DFT results

Within r2SCAN, orthorhombic perovskite SrTcO3 (space group No. 62) is found to have a theoretical band gap of 1.42 eV.
Within r2SCAN, SrRhF6 (space group No. 2) is found to have a phonon contribution to the Helmholtz free energy (T = 50 K) of 52 meV atom⁻¹, a phonon contribution to the Helmholtz free energy (T = 100 K) of 50 meV atom⁻¹, a phonon contribution to the Helmholtz free energy (T = 200 K) of 37 meV atom⁻¹, a phonon contribution to the Helmholtz free energy (T = 298 K) of 15 meV atom⁻¹, a phonon contribution to the Helmholtz free energy (T = 600 K) of -92 meV atom⁻¹ and a phonon contribution to the Helmholtz free energy (T = 1000 K) of -289 meV atom⁻¹.